{"formula": "beta-tin tetraborate", "case": "tin interstitial, at the defect's most favorable μ limit", "xc": "r²SCAN with HSE06 band edges", "remark": "further charges may be stable", "E_f(q = +4, EF = E_VBM) [eV]": -1.73, "E_f(q = +3, EF = E_VBM) [eV]": 0.32}
{"formula": "Hf3O3N2", "sg": "Cm", "case": "sulfur atom occupying a nitrogen lattice site, 2a site (0.82, 0, 0.06), most favorable growth conditions for the defect", "xc": "r²SCAN with HSE06 band edges", "E_f(q = +1, EF = E_VBM) [eV]": -1.12}
{"formula": "Zn2GaO2N", "sg": "Cmc21", "case": "C on O's site, in equilibrium with the phases into which the crystal would decompose", "xc": "r²SCAN with HSE06 band edges", "E_f(q = +4, EF = E_VBM) [eV]": 0.08, "E_f(q = +3, EF = E_VBM) [eV]": 0.85}
{"formula": "Ba3V2O8", "sg": "R-3m", "case": "N on O's site, site 6c at 0 0 0.33, in the growth that favours it most", "xc": "r²SCAN with HSE06 band edges", "E_f(q = +1, EF = E_VBM) [eV]": -0.05}
{"formula": "LiInMo3O8", "sg": "P3m1", "case": "niobium atom occupying a molybdenum lattice site, at the defect's most favorable μ limit", "xc": "r²SCAN with HSE06 band edges", "E_f(q = +1, EF = E_VBM) [eV]": 0.09, "E_f(q = 0, EF = E_VBM) [eV]": 1.05, "E_f(q = -1, EF = E_VBM) [eV]": 2.67}
{"formula": "ferroelectric strontium bismuth tantalate", "case": "vanadium atom occupying a tantalum lattice site, at the defect's most favorable μ limit", "xc": "r²SCAN with HSE06 band edges", "remark": "further charges may be stable", "E_f(q = +2, EF = E_VBM) [eV]": -0.93, "E_f(q = 0, EF = E_VBM) [eV]": 0.91}
{"formula": "Ba4PtTi2O10", "sg": "Cmce", "case": "niobium atom occupying a titanium lattice site, at the defect's most favorable μ limit", "xc": "r²SCAN with HSE06 band edges", "E_f(q = +1, EF = E_VBM) [eV]": -1.41, "E_f(q = 0, EF = E_VBM) [eV]": 1.36, "E_f(q = -1, EF = E_VBM) [eV]": 3.54}
{"formula": "OII-hafnium oxide", "case": "niobium atom occupying a hafnium lattice site, at the defect's most favorable μ limit", "xc": "r²SCAN with HSE06 band edges", "remark": "further charges may be stable", "E_f(q = +1, EF = E_VBM) [eV]": -2.72, "E_f(q = 0, EF = E_VBM) [eV]": 1.10, "E_f(q = -1, EF = E_VBM) [eV]": 5.33, "E_f(q = -2, EF = E_VBM) [eV]": 10.67, "E_f(q = -3, EF = E_VBM) [eV]": 16.29}